Formula; Symmetry; Method; Remark; Formation energy per atom [eV atom⁻¹]; experiment
KSrBrI2; Cmcm, no. 63; r²SCAN+rVV10; doubtful: it includes the strain energy of another functional's geometry; -2.21; -
CsK2Cr3Te6; C2/m; GGA-PBEsol; -; -0.49; -
RuPdZnGa; F-43m, no. 216; MS0; doubtful: it includes the strain energy of another functional's geometry; -0.43; -
Zr2TaTe6; C2/m; PET-OMat-S (machine-learned potential); doubtful: it includes the strain energy of another functional's geometry; -0.70; -
ordered Hf0.5Ti0.5S0.5Se1.5; Pm, no. 6; r²SCAN+D3(BJ); -; -1.48; -
Zr3CoSi2; Pnma, no. 62; GAM; doubtful: it includes the strain energy of another functional's geometry; -0.75; -
DyCu2Si2; I4/mmm, no. 139; GGA-PBEsol; -; -0.64; -
ordered In0.1Ga0.1Al0.8As0.4Sb0.6; Pm, no. 6; PET-MAD-S 1.6 (machine-learned potential); -; -0.35; -
K2PtSb2; Cmcm; GGA-PBEsol; -; -0.43; -
B20 PdAl; -; DFT-LDA; doubtful: it includes the strain energy of another functional's geometry; -0.96; PdAl (phase not stated): formation enthalpy -185 kJ/mol
LaNiAu2; Cmcm, no. 63; r2SCAN meta-GGA; -; -0.62; -
RuCo2Cu2Al5; Amm2, no. 38; SevenNet-l3i5 (machine-learned potential); -; -0.52; -